According to r2SCAN, the Mg-Pd-Sn compound Mg₂Pd₄Sn₃ in C2/m has a mean atoms-in-molecules (AIM) charge on Mg of 1.61 e, a mean atoms-in-molecules (AIM) charge on Pd of -1.02 e and a mean atoms-in-molecules (AIM) charge on Sn of 0.29 e.
According to r2SCAN, CaPt2Al in P63/mmc has a mean atoms-in-molecules (AIM) charge on Ca of 1.42 e, a mean atoms-in-molecules (AIM) charge on Pt of -1.68 e and a mean atoms-in-molecules (AIM) charge on Al of 1.94 e.
According to r²SCAN+rVV10, BaCaZnSb2 in Cmc21 has a mean atoms-in-molecules (AIM) charge on Ba of 1.31 e, a mean atoms-in-molecules (AIM) charge on Ca of 1.38 e, a mean atoms-in-molecules (AIM) charge on Zn of 0.17 e and a mean atoms-in-molecules (AIM) charge on Sb of -1.43 e.
At the r2SCAN level, the calcium zinc oxide Ca₃ZnO₄ in Pmn2₁ shows a mean atoms-in-molecules (AIM) charge on Ca of 1.53 e, a mean atoms-in-molecules (AIM) charge on Zn of 1.23 e and a mean atoms-in-molecules (AIM) charge on O of -1.45 e.